Simulation summary

Calculations on the lead tin mercury sulfide Pb<sub>2</sub>Sn<sub>2</sub>HgS<sub>5</sub> [R3m, No. 160] with HSE06 hybrid DFT yield a theoretical band gap E<sub>g</sub> of 0.50 eV.